Simulation summary

- m-zirconium dioxide, Ga–Ga defect pair (Ga_Zr–Ga_Zr), charge -2, atom: Ga with 5 O at 1.92 to 2.06 Å, part of the defect: HSE06 ΔSCF on r2SCAN geometries (remark: such values missed their lab check, which had only other elements) core-level Ga 2p binding-energy shift (relative to Ga on Zr's site at charge -1) -0.12 eV
- Cl-terminated Si(111) (one Cl per top-layer Si atom), surface Cl atom (bonded to Ru of the adsorbate; 2.3 Å above the adsorbate-free surface's top heavy atom) beside reacted RuO4 (split into ClO2Ru (with Cl from the slab, on Si) and 2 × O (on Si)), 0.87 nm⁻² coverage: r2SCAN ΔSCF on r2SCAN+rVV10 geometries (remark: its lab check passed, but had no case like this; other products may be lower; less sure, as electrons probably drifted into a level that the hole pulls down) core-level Cl 2p3/2 binding energy (from the vacuum level of the adsorbate-free surface, calibrated to one measured line) 203.88 eV
- SiO2/Si(001) system with nitrogen incorporation, Si atom (bonded to 1 O at 1.64 Å and 3 Si at 2.35 to 2.41 Å; bonded to the added O; 1.3 Å into the Si from the interface) at a Si dangling bond (backed by three Si) with added OH (charge 0; 0.1 Å into the Si from the interface) in a stack: HSE06 ΔSCF (remark: atoms' shifts narrowly missed their lab check; one small model of the interface; the frozen core made Si's shifts 12% too large in test molecules) core-level Si 2p binding-energy shift (relative to the same atom without the defect) 0.64 eV
- amorphous indium gallium oxide with an atomic In:Ga ratio of 1:5, O atom (bonded to 1 In and 2 Ga at 1.88 to 2.08 Å), undefected host, quenched structure no. 8: HSE06 on r2SCAN geometries (remark: such values missed their lab check; a learned potential made the glass) quadrupole coupling C_Q of ¹⁷O 6.31 MHz
- dissociation step Mo(C6H6)2(NH3)(ad) → Mo(C6H6)2(ad) + NH3(ad) on β-Mo2N(001) with mixed Mo/N termination: optB88-vdW//rev-vdW-DF2 (remark: the same calculation in rev-vdW-DF2 missed its lab check; an adsorbate's ring lies on the surface, and has nearly left its metal; no saddle, as the path falls straight to the products; the top lies below the separated reactants or products) energy of the proposed path's top above the adsorbed reactant 0.79 eV
- Al(C2H5)3I* on Al/Cu-terminated θ-CuAl2(101): RPBE//rev-vdW-DF2 (remark: the same calculation in rev-vdW-DF2 missed its lab check) formation energy (against Al(s), CH4(g), HI(g) and H2(g)) 3.87 eV
- amorphous 3:2:1 indium-gallium-zinc oxide, In atom (bonded to 6 O; 3.94 Å from the defect) at an O vacancy holding one H (charge -1; as H on metal; the missing O was bonded to 2 In and 1 Ga; nearest metals Ga at 1.7 Å, In at 1.8 Å, In at 2.2 Å, Ga at 3.1 Å and Ga at 3.4 Å): LAK on r2SCAN geometries (remark: such values missed their lab check, which had only other elements; a learned potential made the glass; it may ionize in a larger cell; metals trap two of the electrons, and in HSE06 such forms are almost never as stable as charge +1) quadrupole coupling C_Q of ¹¹⁵In 142 MHz
- a single Ag adatom on Ti(0001) under 3% of biaxial compression: transition-state theory on r2SCAN+rVV10 (remark: not checked against measurements; a barrier under about 0.01 eV isn't resolved; the clean slab's structure differs between functionals; the prefactor is assumed, and may be tenfold off; only a scale, as the barrier is under 3 kT) rate per path of hopping in the easiest direction (25 °C) 4.7e+12 s⁻¹, rate per path of hopping in the easiest direction (100 °C) 6.3e+12 s⁻¹, rate per path of hopping in the easiest direction (250 °C) 9.3e+12 s⁻¹, rate per path of hopping in the easiest direction (400 °C) 1.2e+13 s⁻¹